Computed values

Within rev-vdW-DF2, WO2Cl_ad on the Si termination of tetragonal WSi2(112) already bearing O adatoms at an areal density of 12.9 nm⁻² (in-plane cell area 1.24 nm²) (remark: the surface itself rearranges; the layer rearranges into a higher form than its reference, and a lower one may exist; may include a further rebuilding of the surface) is found to have a net Bader charge on the adsorbate of -1.79 e, a work function change on adsorption of 0.18 eV and a highest harmonic wavenumber of the adsorbate of 697 cm-1.

an K atom dissolved interstitially in amorphous Ti42Si8N50 (atom relaxed after insertion at the largest voids, unweighted mean over sites) was studied in RPBE on r²SCAN geometries (remark: not checked against measurements; a learned potential made the glass), where its solution energy (against bulk K) equals 1.33 eV.

Within RPBE-D3(0) on r²SCAN+rVV10 geometries, one HF molecule on suspended single-layer hexagonal BN containing an 16-atom vacancy of four rings fused as in pyrene, with 10 edge atoms each passivated by a single H (two-sided asymmetry of the relaxed defect, with one side defined as upper) (remark: r2SCAN+rVV10 missed its lab check on the few such cases measured; partly strain, at r2SCAN+rVV10's lattice constant) is found to have a barrier to pass through the sheet from its deepest physisorption well of 0.058 eV.

a complex of one nitrogen vacancy and 2 hydrogen atoms near the interface of Si3N4 on Si(001) (depth in a-Si3N4 = 3.7 Å, relative to interface 1) was studied in HSE06 (remark: one site in one model; the passivant doesn't stay bonded at the defect; not checked against measurements), where its binding energy (positive if bound) relative to 2 separate atoms of interstitial H 4.3 Å into the amorphous Si3N4 (Fermi level at the VBM of Si) equals -0.54 eV and its binding energy (positive if bound) relative to 2 separate atoms of interstitial H 4.3 Å into the amorphous Si3N4 (Fermi level at mid-gap of Si) equals 0.59 eV.

A hydrogen interstitial defect neighboring carbon-site boron in 3C-SiC (F-43m) (3C polytype, charge +1, spin 1/2, about C2v symmetry, nucleus: Si with 3 C at 1.87 to 1.88 Å and 1 B at 2.01 Å, 2.01 Å from the atom with the most spin, mean of 2 alike) was studied in HSE06 (remark: probably depends on the cell's size; the isotropic part lacks core polarization), where its isotropic ²⁹Si hyperfine coupling a equals 9.43 MHz and its axial ²⁹Si hyperfine coupling b (A∥ = a + 2b) equals -11.6 MHz.

The reaction H(surface) + HCl(g) → Cl(surface) + H2(g) on diamond(100)-(2×1), with one H on each dimer atom, after replacing 11.9 H per nm² by Cl (surface area of 1.01 nm² per cell) was studied in RPBE//r²SCAN+rVV10 (remark: r2SCAN+rVV10 missed its lab check on metals), where its mean reaction energy (from zero up to this coverage) equals 1.97 eV and its mean reaction energy (from 7.9 per nm² up to this coverage) equals 3.59 eV.

An N atom (in NH2; bonded to 2 H, and to 2 Cu of the surface; one of 2 alike) of the adsorbed product of the step N2H4 → NH2* + NH2* (N2H4 dissociates at its N-N bond) on bare Cu(111) surface (adsorbate coverage of 1.14 per nm²) was studied in r²SCAN+rVV10 (remark: the product may have lower forms), where its bond length N-H equals 1.02 Å, its bond length N-Cu (to the surface) equals 1.96 Å and its height above the adsorbate-free surface's top heavy atom equals 1.6 Å.

An H atom (neighbours Ga at 1.62 Å (which has 3 O), Zn at 1.76 Å (4 O); nearest O at 2.64 and 2.64 Å) at an O vacancy holding one H (charge +1; as H on metal; the missing O was bonded to 1 In, 2 Ga and 1 Zn; nearest metals Ga at 1.8 Å, Zn at 2.1 Å, Ga at 2.3 Å, In at 2.4 Å and Ga at 3.5 Å) in amorphous InGaZnO_x (In/Ga/Zn molar ratio 1/4/1) was studied in r2SCAN (remark: such values missed their lab check, which had only other elements; a learned potential made the glass), where its quadrupole coupling C_Q of ²H equals 0.075 MHz and its field-gradient asymmetry η equals 0.28.

A surface Cu atom (bonded to O, and to Cl of the adsorbate; 0.6 Å below the adsorbate-free surface's top heavy atom) beside reacted SiHCl3 (split into Cl2HSi (on Cu and O) and Cl (on Cu)) on bare Cu2O(111) surface (adsorbate coverage of 0.81 per nm²) was studied in HSE06 ΔSCF on r²SCAN+rVV10 geometries (remark: its lab check passed, but had no case like this; another termination may be more stable; the surface is metastable, as it has a lower form; includes a rearrangement of the slab; its calibration, in a metal, may not carry over; other products may be lower; less sure for a transition metal in a compound), where its core-level Cu 2p3/2 binding energy (from the vacuum level of the adsorbate-free surface, calibrated to one measured line) equals 937.88 eV.

the vapor-phase conversion of PtCl2(CO)2 and SiF4 into PtClF(CO)2 and SiClF3 by exchange of ligands was studied in ωB97M-V//ωB97X-D3(BJ) (remark: not checked against measurements), where its reaction enthalpy at 298 K equals 119.4 kJ/mol, its Gibbs energy of reaction at 100 °C and 1 bar equals 112.0 kJ/mol, its Gibbs energy of reaction at 200 °C and 1 bar equals 109.9 kJ/mol, its Gibbs energy of reaction at 300 °C and 1 bar equals 107.7 kJ/mol and its Gibbs energy of reaction at 400 °C and 1 bar equals 105.4 kJ/mol.

Within r²SCAN + one-dimensional multiphonon theory with HSE06 coupling, Sn on In's site next to a vacancy of In in bixbyite In2O3 (Ia-3) (on the In site with 6 O neighbours at a mean 2.18 Å and the In site with 6 O neighbours at a mean 2.19 Å, net spin 1 μB at charge +1 and 0 μB at charge 0) (remark: one charge is never the lowest (negative U); a lower electronic state was found; other routes probably dominate; such values missed their lab check badly, and real capture can be far faster) is found to have a direct multiphonon capture cross-section at 300 K (electron capture at charge +1) of 2.2e-18 cm².

A freestanding [0001]-oriented nanowire, 1.25 nm in diameter, of trigonal Pd2Al3 (P-3m1) (40 atoms/cell, cell formula Al24Pd16) was studied in RPBE on rescaled r²SCAN geometries, where its density of states at the Fermi level equals 0.379 states/(eV atom).

Within r²SCAN + T-matrix and Boltzmann transport, W on In's site in zinc-blende InP (F-43m) (neutral, 1 unpaired electron, 1e20 defects/cm³) (remark: this method missed its lab check; leaves out scattering by the defect's spin or reorientation; sensitive to a small gap between the defect's levels) is found to have a lattice thermal conductivity at 300 K (with only the defect's mass change) of 33.6 W/(m K) and a lattice thermal conductivity at 300 K (with only the defect's force-constant change) of 31.2 W/(m K).

Aluminum-site scandium in alpha-Al2O3 (R-3c) (charge +1, spin 1/2, about C1 symmetry, nucleus: Sc with 6 O at 1.98 to 2.12 Å, part of the defect, 4.29 Å from the atom with the most spin) was studied in PBEsol on HSE06 geometries (remark: transition-metal guests' couplings missed their lab check), where its isotropic ⁴⁵Sc hyperfine coupling a equals 3.45 MHz and its axial ⁴⁵Sc hyperfine coupling b (A∥ = a + 2b) equals 2.84 MHz.

Within PBEsol on HSE06 geometries, an O vacancy with added 2 H (charge +4; 6.0 Å into the amorphous InGaZnO4 from the interface; nearest its centre are O at 2.0 Å, O at 2.2 Å and H at 2.3 Å) in a stack of amorphous SiO2 on an amorphous InGaZnO4 substrate (remark: atoms' shifts narrowly missed their lab check; one small model of the interface; includes a wider rearrangement of the stack; an unsure alignment; the passivant doesn't stay bonded at the defect) is found to have an initial-state O 1s binding-energy shift caused by the defect (one atom 3.6 Å from the defect's centre) of 0.70 eV, an initial-state O 1s binding-energy shift caused by the defect (one atom 3.9 Å from the defect's centre) of 0.59 eV, an initial-state Zn 2p binding-energy shift caused by the defect (one atom 4.1 Å from the defect's centre) of 0.77 eV, an initial-state O 1s binding-energy shift caused by the defect (one atom 4.4 Å from the defect's centre) of 1.09 eV, an initial-state O 1s binding-energy shift caused by the defect (one atom 5.0 Å from the defect's centre) of 0.45 eV and an initial-state In 3d binding-energy shift caused by the defect (one atom 5.0 Å from the defect's centre) of 0.54 eV.

PH3 adsorbed on AlN(10-10), with one OH on each top Al and one H on each top N (coverage 1.08 per nm², intact) was studied in r²SCAN+rVV10 (remark: the surface is metastable, as it has a lower form), where its deformation energy of the surface equals 0.02 eV, its deformation energy of the adsorbate equals 0.00 eV, its interaction energy of the deformed adsorbate and surface equals -0.33 eV, its nonlocal dispersion term of the adsorption energy equals -0.16 eV, its zero-point energy change on adsorption equals 0.05 eV and its highest harmonic wavenumber of the adsorbate equals 2412 cm-1.

Within r²SCAN on r²SCAN+rVV10 geometries, a surface Co atom (bonded to 9 Co, and to Mo of the adsorbate; level with the adsorbate-free surface's top heavy atom; one of 2 alike) beside the adsorbed product of the step MoCl3* → MoCl2* + Cl* (earlier: MoCl5 dissociates at its bond to Cl, then the fragment gives Cl to the face) on bare Co(0001) surface (adsorbate coverage of 1.19 per nm²) (remark: the product may have lower forms) is found to have a Bader charge of Co (ground state) of -0.22 e, a Bader charge of Co (with the core hole, counting its charge) of -0.28 e, a local spin moment of Co (ground state) of 1.31 μB and a local spin moment of Co (with the core hole) of 0.24 μB.

Ru(C2H5)Cp(CO)2_ads → Ru(C2H4)Cp(CO)2_ads + H_ads on Ru(0001) precovered with 7.5 nm⁻² CO (in-plane cell area 1.59 nm²) was studied in harmonic transition-state theory on optB88-vdW//rev-vdW-DF2 (remark: the same calculation in rev-vdW-DF2 missed its lab check on clean surfaces' barriers; may be too fast, as any rise to the separated fragments isn't counted), where its log10 of the forward rate constant in s⁻¹ (200 °C) equals 2.6, its log10 of the forward rate constant in s⁻¹ (300 °C) equals 4.4, its log10 of the forward rate constant in s⁻¹ (400 °C) equals 5.6 and its log10 of the reaction probability per collision from the gas (300 °C, if the layer doesn't block it) equals 0.0.

MoO2Cl2 adsorbed on Si-terminated tetragonal MoSi2(112) precovered with 4.0 N(CH3)2 per nm² (in-plane cell area 1.24 nm²) was studied in r²SCAN+rVV10//rev-vdW-DF2 (remark: the same calculation in rev-vdW-DF2 missed its lab check on clean surfaces; the surface itself rearranges; it may split as it lands), where its adsorption energy (negative if bound) equals -3.26 eV.

the elementary step CCCH2CH2C(O)O* + O* → CCCH2CHC(O)O* + OH* on Ir(100) was studied in optB88-vdW//rev-vdW-DF2 (remark: the same calculation in rev-vdW-DF2 missed its lab check; the barrier may be too low, as DFT didn't follow the whole path), where its activation barrier from the separately adsorbed reactants equals 1.35 eV.

the SiH2Cl2/Rh(100) adsorption system was studied in r²SCAN+rVV10//rev-vdW-DF2 (remark: the same calculation in rev-vdW-DF2 missed its lab check on binding energies; some starts fell apart, so it may be short-lived), where its harmonic free energy of adsorption at 10 Pa (200 °C) equals 0.30 eV, its harmonic free energy of adsorption at 10 Pa (300 °C) equals 0.54 eV and its harmonic free energy of adsorption at 10 Pa (400 °C) equals 0.77 eV.

Oxygen-site sulfur in HfZrO4 (Pc) (polar orthorhombic phase, Hf and Zr in alternate (001) planes, charge +1, spin 1/2, on the O site with 2 Hf and 1 Zr at a mean 2.11 Å, about C1 symmetry, nucleus: O with 2 Hf at 2.07 to 2.20 Å and 1 Zr at 2.17 Å, 2.6 Å from the atom with the most spin) was studied in PBEsol on HSE06 geometries (remark: this charge is never the stable one), where its isotropic ¹⁷O hyperfine coupling a equals -17.3 MHz, its axial ¹⁷O hyperfine coupling b (A∥ = a + 2b) equals -18.2 MHz and its net spin on the atom (in its Voronoi cell) equals 0.117 electrons.

An N atom (in C4H13N2Si; bonded to 2 C and Si) of the adsorbed product of the step O-H* + SiH(NMe2)3 → O-SiH(NMe2)2* + HNMe2 on hydroxyl-covered anatase TiO2(001) with a terminal OH density of 4.7 × 10¹⁴ cm⁻² (adsorbate coverage of 0.78 per nm²) was studied in PBEsol ΔSCF on r²SCAN+rVV10 geometries (remark: its lab check passed, but had no case like this; the real surface's full reconstruction is left out; the product may have lower forms), where its core-level N 1s binding energy (from the vacuum level of the adsorbate-free surface, calibrated to one measured line) equals 404.03 eV.

Within r2SCAN, an O atom (bonded to 1 Ga and 2 Zn; 2.93 Å from the defect) at an O vacancy (charge 0; the missing O was bonded to 1 Ga and 2 Zn; nearest metals Zn at 1.6 Å, Ga at 1.6 Å, Zn at 2.1 Å, Zn at 3.3 Å and Ga at 3.3 Å) in amorphous In-Ga-Zn oxide (In:Ga:Zn = 1:1:2) (remark: not checked against measurements; a learned potential made the glass; includes a lasting rearrangement of the glass; with the core hole its sign may differ) is found to have an initial-state O 1s binding-energy shift (relative to its element's mean in the defect-free film) of -0.38 eV and an initial-state O 1s binding-energy shift (relative to the same atom without the defect) of -0.08 eV.

An isolated 0.68 nm thick (111) slab of cubic Pt (Fm-3m) (3 atomic layers thick, top surface covered by an ordered fluorine overlayer at 7.5 atoms nm⁻²) was studied in RPBE on rescaled PBEsol geometries (remark: not checked against measurements), where its adsorption energy per F atom (against ½ F2, negative if bound, without zero-point energy) equals -1.71 eV.

C2H6 on the Sc/Si-terminated ScSi(010) surface (c < a < b setting) was studied in detailed balance with unit sticking on r²SCAN+rVV10//rev-vdW-DF2 (remark: the same calculation in rev-vdW-DF2 missed its lab check on binding energies), where its log10 of the desorption rate constant in s⁻¹ (200 °C) equals 10.7, its log10 of the desorption rate constant in s⁻¹ (300 °C) equals 11.3 and its log10 of the desorption rate constant in s⁻¹ (400 °C) equals 11.6.

Silicon-site gallium neighboring silicon-site arsenic in α-quartz SiO2 (P3_221) (charge +1, spin 1/2, about C1 symmetry, nucleus: As with 4 O at 1.65 to 1.68 Å, part of the defect, 4.39 Å from the atom with the most spin) was studied in PBEsol on HSE06 geometries (remark: HSE06, which gave the structure, may spread the hole too far; the isotropic part lacks core polarization; in a test radical the isotropic part was over 25% off the all-electron value), where its isotropic ⁷⁵As hyperfine coupling a equals -3.50 MHz and its axial ⁷⁵As hyperfine coupling b (A∥ = a + 2b) equals 0.08 MHz.

Within r²SCAN on HSE06 geometries, gallium-site osmium in wurtzite GaN (charge 0, spin 1/2, about Cs symmetry, nucleus: Ga with 4 N at 1.93 to 1.95 Å, 3.13 Å from the atom with the most spin, mean of 2 alike) (remark: the sign means little, as η is near 1) is found to have a quadrupole coupling eQVzz/h of ⁶⁹Ga of -6.15 MHz.

Within optB88-vdW//rev-vdW-DF2, the reaction SiIOCH(CH3)2* → SiOCH(CH3)2* + I* on Si/Ti-terminated C54-TiSi2(131) (axes a < b < c) (remark: the same calculation in rev-vdW-DF2 missed its lab check; the top lies below the separated reactants or products) is found to have an activation barrier from the adsorbed reactant of -0.01 eV.

Within harmonic transition-state theory on rev-vdW-DF2, the reaction PtCl2(CO)2* → PtCl2(CO)* + CO* on Si-terminated PtSi(011) (axes b < a < c) precovered with 5.7 Cl per nm² (in-plane cell area 1.58 nm²) (remark: this method missed its lab check on clean surfaces' barriers; the saddle has no imaginary mode on a rigid slab; the surface itself rearranges; the layer rearranges into a higher form than its reference, and a lower one may exist; may be too fast, as any rise to the separated fragments isn't counted) is found to have a log10 of the forward rate constant in s⁻¹ (200 °C) of -0.9, a log10 of the forward rate constant in s⁻¹ (300 °C) of 1.3, a log10 of the forward rate constant in s⁻¹ (400 °C) of 2.8 and a log10 of the reaction probability per collision from the gas (300 °C, if the layer doesn't block it) of -12.3.

polar orthorhombic (Pca21) HfO2 with Sr on 6.25% of the cation sites and compensating vacancies on 3.12% of the O sites (clamped to the polar phase's (001) plane at -2% biaxial strain, in its own lowest orientation, one quasi-random Hf30Sr2O62 cell) was studied in r²SCAN+rVV10, where its mean Bader charge of Sr equals 1.59 e, its mean Bader charge of Hf equals 2.72 e and its mean Bader charge of O equals -1.37 e.

H2O2 adsorbate on Si(110) with a complete Si–H termination layer (coverage 0.80 per nm², reacted: split into 2 × OH (on Si), 1 O-O bond opened) was studied in r²SCAN+rVV10 (remark: not checked against measurements; other products may be lower), where its reactive adsorption energy from the gas (negative if exothermic) equals -4.45 eV.